Calculations on Ru3WTa4 (I4/mmm, no. 139) with r2SCAN yield a ⟨V_Bader⟩(Ta) of 13.7 Å³, a ⟨V_Bader⟩(W) of 18.4 Å³ and a ⟨V_Bader⟩(Ru) of 18.2 Å³.
Calculations on Cd2MgLa (Fm-3m, no. 225) with r2SCAN yield a minimum lanthanum–cadmium bond distance d_min of 3.21 Å and a minimum magnesium–cadmium bond distance d_min of 3.21 Å.
Calculations on SrScPt2In (I-4m2) with r2SCAN yield a mean net atomic charge of Sr from Bader analysis of 1.41 e, a mean net atomic charge of Sc from Bader analysis of 1.58 e, a mean net atomic charge of Pt from Bader analysis of -1.59 e and a mean net atomic charge of In from Bader analysis of 0.20 e.
With r2SCAN, we obtain for La2MgRh5B2 (P4/mbm) an ε2 at 3 eV excluding the intraband (Drude) term of 12 and an ε2 at 5 eV excluding the intraband (Drude) term of 11.
Calculations on EuSeO3 (Pnma, no. 62) with r²SCAN shifted to the HSE06 gap yield a theoretical offset of the absorption onset above the band gap of 0.02 eV, a direct absorption edge (α = 10 μm⁻¹) of 1.80 eV, an α_dir(589 nm) of 37 per μm and an ideal solar cell efficiency for a 0.5 μm thick absorber with direct absorption only of 27.0 %.
Calculations on Ca3MnP3 (Imm2) with r2SCAN yield a logarithmic derivative of the magnetic moment with respect to volume of 0.28 and a K of 57.7 GPa.
Calculations on C7H7BrSe (Pna21) with r²SCAN+rVV10 shifted to the HSE06 gap yield a direct absorption edge (α = 1 μm⁻¹) of 4.13 eV, a theoretical offset of the absorption onset above the band gap of 0.18 eV, a direct absorption edge (α = 10 μm⁻¹) of 4.23 eV, an α_dir(589 nm) of 0.00 per μm and an ideal solar cell efficiency for a 0.5 μm thick absorber with direct absorption only of 0.0 %.
Calculations on InYPbBr6 (P-31c, no. 163) with r²SCAN+rVV10 yield a mean net atomic charge of Pb from Bader analysis of 1.21 e, a mean net atomic charge of Y from Bader analysis of 2.09 e, a mean net atomic charge of In from Bader analysis of 0.78 e and a mean net atomic charge of Br from Bader analysis of -0.68 e.
With HSE06, we obtain for GaK3F6 (R-3, no. 148) a theoretical smallest direct gap of 8.55 eV and a theoretical band gap in the presence of spin-orbit coupling of 8.45 eV.
With r²SCAN+rVV10, we obtain for C15H14FNO4 (Pc, no. 7) a convex hull distance ΔE_hull of 246 meV atom⁻¹, a cohesive energy (E_coh) of 5.03 eV atom⁻¹ and a theoretical density of 1.54 g/cc.
Calculations on CrGeNbO6 (P42nm) with HSE06 yield a theoretical smallest direct gap of 3.51 eV.
Calculations on CaC8O4F4·4H2O (P2_1/m, no. 11) with r²SCAN+rVV10 yield an elastic shear modulus of 13.2 GPa, an E of 35.1 GPa, a negative ratio of transverse to axial strain of 0.33, a theoretical density of 2.18 g/cc, a K of 29.9 GPa and a universal elastic anisotropy index of 3.0.
Calculations on Na2Bi(AsO4)(CO3) (P21/m) with r2SCAN yield an As quadrupolar coupling constant CQ (absolute value) of 40.2 MHz and a highest pure quadrupole resonance frequency of arsenic of 21.6 MHz.
With r2SCAN, we obtain for InTh8 (I4/mmm, no. 139) an average interband ε₂ between 800 and 2500 nm of 92.
With r2SCAN, we obtain for Au4Mg2YCa (P4/mmm, no. 123) a N(EF) of 0.52 per eV per atom.
Calculations on ZnPt2RhMg2Y3 (Amm2, no. 38) with r2SCAN yield a N(EF) of 0.53 per eV per atom.